Computed values

With rev-vdW-DF2, we obtain for the band of the Hf-Cl stretch of Cl bonded to Hf (the lower in wavenumber of 2 such; one mode per cell) at the reacting site after the step O-HfCl3* + N2H4 → O-HfCl2(NHNH2)* + HCl (earlier: HfCl4 binds at O-H and loses Cl as HCl) on OH-terminated α-cristobalite SiO2(101) with 4.9 single Si-OH groups per nm² (simulation cell of 1.6 nm²) (remark: not checked against measurements; the product may have lower forms; less sure, as it couples to atoms that were held) an out-of-plane IR intensity per cell of 1.8 km/mol.